Calculated properties

- Nb11Mo in C2/m, neutral vacancy on the niobium sublattice (site 4 of 5), 36 atoms per supercell: r²SCAN (remark: doubtful: the result may have an error that comes from the set-up or the analysis) mean outward shift of the defect site's first shell of neighbours -0.049 Å
- Sc2Zr2O7 (1 1 0) in C2/m, d_slab = 10.6 Å: MACE-MPA-0 (machine-learned potential) (remark: doubtful: the cells may differ in a second way, such as a distortion that only some of them made, so their differences needn't come from the stated change) surface energy 0.68 J/m2
- Mn3Cu4Ge2 in P-62m, arsenic substituting for germanium, 1-in-6 replacement: LDA (remark: doubtful) net spin moment of the cell 26.36 μB
- Sn4Ge2S3Te3 in Pm: r²SCAN calculated widest gap near the Fermi level 0.321 eV, calculated gap between filled and empty levels 0.321 eV
- Ag2CdSiS2Se2 in Fmm2: B3LYP calculated band gap 1.87 eV
- LaYAgZn in F-43m: PBEsol elastic constant C44 32.41 GPa, Poisson's ratio (Hill average) 0.334, longitudinal speed of sound in a polycrystal 3.693 km/s, transverse speed of sound in a polycrystal 1.846 km/s, elastic Debye temperature 212.7 K
- ScRh3Si7 in R-3c, lead substituting for silicon (9-fold site), 1-in-28 replacement: r²SCAN lattice constant a 7.595 Å, lattice constant c 19.68 Å, mean distance from the doped site to its 9 nearest neighbours 2.755 Å, change in volume per atom 2.080 %
- InGa6P7 in R3, neutral vacancy on the phosphorus sublattice (site 3 of 3), pure-element reservoirs, 28-atom supercell: PET-OMat-S (machine-learned potential) formation energy 2.66 eV
- Ca2Pd4SnGe3 in C222, Ga substituting for Ge (4-fold site), 1 in 9: PBEsol density of states within about 0.4 eV of the Fermi level 0.466 states/eV per atom
- Zn2AlNO2 (1 0 0) in Cmc2_1, d_slab = 4.7 Å: MACE-MPA-0 (machine-learned potential) surface energy 0.90 J/m2
- ordered Cd0.5Zn0.5S (0 1 0) in Pmc2_1, d_slab = 20.6 Å: Stillinger-Weber (force field) surface energy 0.84 J/m2
- Ta3Ru2Al in P4/mmm, neutral vacancy on the aluminum sublattice, 24 atoms per supercell: SOGGA density of states within about 0.4 eV of the Fermi level 0.716 states/eV per atom